Computed values

## free pair of neutral carbon and titanium atoms, minimum-energy electronic state among those found
scalar-relativistic r2SCAN results
energy difference ΔE between the second-lowest and lowest electronic configurations found at a separation of 0.6 Å: 0.05 eV
energy difference ΔE between the second-lowest and lowest electronic configurations found at a separation of 0.7 Å: 0.45 eV
energy difference ΔE between the second-lowest and lowest electronic configurations found at a separation of 0.8 Å: 0.77 eV
energy difference ΔE between the second-lowest and lowest electronic configurations found at a separation of 0.9 Å: 0.27 eV
energy difference ΔE between the second-lowest and lowest electronic configurations found at a separation of 1 Å: 0.28 eV
energy difference ΔE between the second-lowest and lowest electronic configurations found at a separation of 1.1 Å: 0.71 eV

## amorphous multicomponent oxide with In, Ga and Zn cations in a mole ratio of 1:3:2, Zn atom (bonded to 4 O; 2.70 Å from the defect) at an O vacancy (charge 0; the missing O was bonded to 2 In and 1 Ga; nearest metals Ga at 1.6 Å, In at 1.7 Å, In at 2.2 Å, Zn at 2.7 Å and Ga at 2.7 Å)
DFT (r2SCAN) results
remark: such values missed their lab check; a learned potential made the glass; the sign means little, as η is near 1
nuclear quadrupole coupling constant C_Q of ⁶⁷Zn: 21.5 MHz
quadrupolar asymmetry parameter η_Q: 0.93

## H transfer from H2O2* to Me-amd* to form HMe-amd* and OOH* on Cu(111), HMe-amd: N,N'-dimethylacetamidine, Me-amd: N,N'-dimethylacetamidinate
rev-vdW-DF2 results
remark: not checked against measurements
ΔE of reaction with adsorbates at infinite separation: -0.12 eV

## loss of one F atom from adsorbed CF3C(O)O to the Rh(211) surface, leaving CF2C(O)O* and F*
optB88-vdW//rev-vdW-DF2 results
remark: the same calculation in rev-vdW-DF2 missed its lab check
E_a from the adsorbed reactant: 1.25 eV

## SiH3(NMe2) on the adsorbate-free Mo(110) surface, associative (non-dissociative) adsorption at 0.89 nm⁻²
rev-vdW-DF2 results
remark: at best metastable, as a reacted form is lower in r2SCAN+rVV10
shortest bond from adsorbate Si to surface Mo: 2.55 Å

## 3C-GaP, Ga interstitial (Ga_i), charge +2, spin 1/2, about Td symmetry, nucleus: P with 4 Ga at 2.34 to 2.37 Å, 5.96 Å from the atom with the most spin, mean of 12 alike
DD-PBE0 on HSE06 geometries results
remark: the isotropic part lacks core polarization
isotropic ³¹P hyperfine coupling constant: 7.01 MHz
axial hyperfine parameter b of phosphorus-31 (with A∥ = a + 2b): 3.03 MHz

## wurtzite AlN, Ag on the Al site (Ag_Al), N_defect = 1e20 cm^-3, charge state -2, free-carrier scattering omitted
HSE06 (partly with r2SCAN force constants) + T-matrix and Boltzmann transport results
remark: the same calculation in r2SCAN missed its lab check on dopants that give free carriers; the defect's scattering is probably a little low; from a small supercell, whose images affect the defect strongly
in-plane (⊥ c) lattice thermal conductivity at 300 K: 118 W/m·K
c-axis lattice thermal conductivity κ_L at 300 K: 118 W/m·K

## substitutional hydrogen on an oxygen site, H_O, in amorphous indium gallium zinc oxide (In:Ga:Zn = 4:1:1), site-averaged
r2SCAN + transition-state theory results
remark: a learned potential made the glass; not checked against measurements; in r2SCAN it would probably ionise first at some sites
log10 k_hop(100 °C) in s⁻¹, minimum-E_a transfer of H from a metal cation to a lattice oxygen giving OH, charge state +1: -1.3
log10 k_hop(250 °C) in s⁻¹, minimum-E_a transfer of H from a metal cation to a lattice oxygen giving OH, charge state +1: 2.8
log10 k_hop(400 °C) in s⁻¹, minimum-E_a transfer of H from a metal cation to a lattice oxygen giving OH, charge state +1: 5.1

## step WO2Cl2* + Si* → WO2Cl* + SiCl* on the Si-terminated (112) facet of the tetragonal phase of WSi2
RPBE//rev-vdW-DF2 results
remark: this method puts whole depositions too far uphill
ΔE of reaction with adsorbates at infinite separation: -0.48 eV

## CpH adsorbed on bare NiAl(110), associative (non-dissociative) adsorption at 1.08 nm⁻²
rev-vdW-DF2 results
shortest bond from adsorbate C to surface Ni: 2.06 Å

## anatase TiO2 with 1 Zn for Ti and 2 F for O in 8 formula units, lowest arrangement found, stress-free, space group P-42m, the ideal anatase cell's axes a ≤ b
DFT (PBEsol) results
remark: not checked against measurements
a: 3.799 Å
lattice parameter b: 3.799 Å
cell length c: 9.574 Å
unit-cell volume per formula unit (V/Z): 34.54 Å³

## amorphous InGaZnO4 (cooled at 270 K/ps), Zn atom (bonded to 4 O; 3.80 Å from the defect) at an O vacancy holding one H (charge -1; as H on metal; the missing O was bonded to 2 In and 1 Ga; nearest metals Zn at 1.7 Å, In at 2.0 Å, In at 2.5 Å, Zn at 3.0 Å and Ga at 3.5 Å)
DFT (r2SCAN) results
remark: such values missed their lab check; a learned potential made the glass; it may ionize in a larger cell; metals trap two of the electrons, and in HSE06 such forms are almost never as stable as charge +1
nuclear quadrupole coupling constant C_Q of ⁶⁷Zn: -12.9 MHz
quadrupolar asymmetry parameter η_Q: 0.57

## O2 on Si-terminated Mo3Si(110)
r2SCAN+rVV10//rev-vdW-DF2 results
remark: the same calculation in rev-vdW-DF2 missed its lab check
E_ads (negative if bound): -2.35 eV
formation energy ΔE_f with respect to gaseous H2O and H2: 2.62 eV

## amorphous Ga2O3, Ga atom (bonded to 4 O; to 5 O without the defect; 3.34 Å from the defect) at an O vacancy (charge 0; the missing O was bonded to 3 Ga; nearest metals Ga at 1.3 Å, Ga at 1.7 Å, Ga at 3.0 Å, Ga at 3.2 Å and Ga at 3.3 Å)
HSE06 on r2SCAN geometries results
remark: such values missed their lab check; a learned potential made the glass; includes a lasting rearrangement of the glass
⁷¹Ga QCC (C_Q): -16.0 MHz

## fragmentation of the cyclic adsorbate CH(SiI)CHCHCHCH into Cp and SiI adspecies on the nickel-terminated (100) facet of delta-Ni2Si in the b < a < c setting
rev-vdW-DF2 results
remark: not checked against measurements; a bond is so stretched that an adsorbate may be little more than its pieces
ΔE of reaction with adsorbates at infinite separation: -0.04 eV

## reaction Al(CH3CH(CH2)CH3)2(EtCp)* → Al(CH3CH(CH2)CH3)(EtCp)* + CH3CH(CH2)CH3* on Al/Co-terminated CoAl(110)
optB88-vdW//rev-vdW-DF2 results
remark: this method puts whole depositions too far uphill; the program warned about an electronic state
ΔE of reaction with adsorbates at infinite separation: -0.45 eV

## dipolar dissociation (DD) channel e⁻ + ZnH2 → H⁻ + [ZnH]⁺ + e⁻ (gas phase)
B2GP-PLYP-D3(BJ)//ωB97X-D3(BJ) results
remark: not checked against measurements
minimum energy thermochemically required for the reaction at 0 K: 10.61 eV

## Ru(TMM)(CO)3/O3/H2 ABC-type thermal ALD process for Ru on Ru(0001), doses: 10 Pa for 2 s then 100 Pa for 10 s then 100 Pa for 10 s, with 5 s purges, tmm: trimethylenemethane
a mean-field microkinetic model on RPBE//rev-vdW-DF2 (worse than guessing on published processes) results
remark: this model missed its lab check; the model has no sink for the precursor's carbon, so any that stays limits growth; no growth of Ru, with solid RuO2 favoured; that may be false, as this functional puts deposition too far uphill
net Ru growth per cycle at 100 °C: 0.00 atoms/nm²

## clean (110) surface of tungsten, bis(tert-butylimido)bis(dimethylamido)molybdenum adsorbed on a full inhibitor layer of (dimethylamino)trimethylsilane (bound by SiMe3(NMe2) → SiC5H14N* + ½ H2; 2.0 per nm²), less one molecule per cell,, surface cell area 1.48 nm²
r2SCAN+rVV10 results
remark: the inhibitors move aside, over an unknown barrier
closest approach of the molecule's N to any surface W atom: 2.03 Å
closest approach of the molecule's Mo to any surface W atom: 2.74 Å
Mo height of the precursor above the pristine layer's top heavy atom: -2.5 Å
adsorbate net charge from Bader analysis: -1.14 e

## indium gallium oxide (amorphous, 1 In per 1 Ga), O atom (bonded to 1 In and 2 Ga; 3.32 Å from the defect) at an O vacancy (charge +2; the missing O was bonded to 3 In; nearest metals In at 1.9 Å, In at 2.3 Å, In at 2.4 Å, In at 3.1 Å and Ga at 3.2 Å)
HSE06 on r2SCAN geometries results
remark: such values missed their lab check; a learned potential made the glass
¹⁷O C_Q: 4.71 MHz

## amorphous HfO2 surface bearing 6.7 OH groups per nm², HfCl4 adsorbed on a full inhibitor layer of 2,2,6,6-tetramethyl-3,5-heptanedione (enol) (bound by Hthd + OH* → C11H19O2* + H2O; 1.7 per nm²), 1.19 nm² surface unit cell, gas-phase pressure of 10 Pa
transition-state theory on HSE06-D3(BJ)//r2SCAN+rVV10 results
remark: not checked against measurements; one patch of a glass that a learned potential made; with estimated vibrations
base-10 logarithm of the equilibrium fractional coverage of the intact adsorbate at 250 °C, without reactions: -7.7

## α-quartz SiO2(0001) slab at a geminal hydroxyl coverage of 9.7 OH/nm², etch step (*O)Si(OH)3 + HF(g) → *OH + SiF(OH)3(g) (HF breaking the last Si-O back bond; once the site has reacted with 1 H2O), cell area 1.44 nm²
transition-state theory on rev-vdW-DF2//r2SCAN+rVV10 results
remark: r2SCAN+rVV10 missed its lab check on barriers
log10 reaction rate (s⁻¹ per free site, from gas, 1 Torr, 25 °C): -11.4
log10 reaction rate (s⁻¹ per free site, from gas, 1 Torr, 250 °C): -5.6
log10 reaction rate (s⁻¹ per free site, from gas, 1 Torr, 600 °C): -2.5
log10 k (k in s⁻¹, reaction from the adsorbed state, 25 °C): -5.6
log10 k (k in s⁻¹, reaction from the adsorbed state, 250 °C): 1.8

## amorphous multicomponent oxide with In, Ga and Zn cations in a mole ratio of 2:2:1, Zn atom (with a share of the trapped electrons; neighbours O at 1.95, 2.12 and 2.29 Å; nearest metal Zn at 2.50 Å; 2.57 Å from the defect) at interstitial H (charge -1; as a hydroxyl; nearest metals Ga at 2.4 Å, Zn at 2.6 Å, Zn at 2.6 Å, In at 2.8 Å and Ga at 2.9 Å)
HSE06 on r2SCAN geometries results
remark: such values missed their lab check; a learned potential made the glass; it may ionize in a larger cell; metals trap two of the electrons, and in HSE06 such forms are almost never as stable as charge +1
nuclear quadrupole coupling constant C_Q of ⁶⁷Zn: -29.7 MHz
quadrupolar asymmetry parameter η_Q: 0.62

## Ni on the Si site at the (011) twin boundary in MnP-type NiSi, areal concentration: one antisite defect in every 0.66 nm²
DFT (PBEsol) results
remark: not checked against measurements; a lower, rearranged form isn't counted
Rice-Wang embrittlement energy per antisite atom, negative if embrittling, antisite atom at the most stable site of either fracture surface: 0.02 eV

## cadmoselite (CdSe), Ge on the Cd site (Ge_Cd), atoms exchanged with reservoirs of the pure elements
r2SCAN+rVV10 with HSE06 band edges results
remark: not checked against measurements
defect formation energy E^f for a mid-gap Fermi level: 1.55 eV
q minimizing the formation energy E_f(q) at E_F = E_g/2 above the VBM: 2 e

## α-GaN, O in an interstitial position (O_i), charge state +1, 1 unpaired electron, free-carrier scattering neglected, defect concentration 1 × 10²⁰ cm⁻³
HSE06 (partly with r2SCAN force constants) + T-matrix and Boltzmann transport results
remark: the same calculation in r2SCAN missed its lab check on dopants that give free carriers; the defect's scattering is probably a little low; leaves out scattering by the defect's spin or reorientation; from a small supercell, whose images affect the defect strongly
in-plane (⊥ c) lattice thermal conductivity at 300 K: 144 W/m·K
c-axis lattice thermal conductivity κ_L at 300 K: 136 W/m·K

## OH/4H-SiC(0001) (1 OH on every top-layer Si), surface O atom (bonded to Si, and to Hf of the adsorbate; level with the adsorbate-free surface's top heavy atom) beside the adsorbed product of the step O-H* + Hf(NMe2)4 → O-Hf(NMe2)3* + HNMe2, adsorbate coverage of 1.02 per nm²
HSE06 ΔSCF on r2SCAN+rVV10 geometries results
remark: its lab check passed, but had no case like this; an idealized termination; the product may have lower forms
O 1s core ionization energy (relative to the vacuum level of the surface with no adsorbate, calibrated using one experimental peak): 534.83 eV

## the Al adatom on Al-terminated D023 Al3Zr(103), ideal cut, lowest-energy termination
RPBE results
remark: not checked against measurements; this ideal face wouldn't be stable in equilibrium
300 °C effective formation energy referred to the bulk crystal at stoichiometry: 0.06 eV

## reaction C6H6* → cyclo[CCHCHCHCHCH]* + H* on Si-terminated hexagonal MoSi2(10-11)
harmonic transition-state theory on RPBE//rev-vdW-DF2 results
remark: the reactant is unbound in this method, so this means little
log₁₀ of the forward rate constant k_f (s⁻¹) at 200 °C: 2.8
log₁₀ of the forward rate constant k_f (s⁻¹) at 300 °C: 4.4
log₁₀ of the forward rate constant k_f (s⁻¹) at 400 °C: 5.6

## dissociative ionization of gaseous W(CO)5(PH3) to W(CO)4(PH3)⁺ + CO + 2e⁻ by electron impact
B2GP-PLYP-D3(BJ)//ωB97X-D3(BJ) results
remark: not checked against measurements
minimum energy thermochemically required for the reaction at 0 K: 9.88 eV

## hydroxylated monoclinic ZrO2(-111), with 4.5 bridging OH per nm², reaction O-H* + InMe3 → O-InMe2* + CH4 (first ligand exchange), cell area 1.33 nm²
r2SCAN+rVV10 results
change in zero-point energy from the adsorbed initial state to the transition state: -0.13 eV
ΔZPE‡ relative to the separated reactants: -0.06 eV
zero-point contribution to the reaction energy, with reactants and products each at infinite separation: 0.03 eV

## gas-phase dissociative ionization e⁻ + SiHMe3 → SiHMe2 + CH3⁺ + 2 e⁻
ωB97M-V//ωB97X-D3(BJ) results
remark: not checked against measurements
minimum energy thermochemically required for the reaction at 0 K: 13.69 eV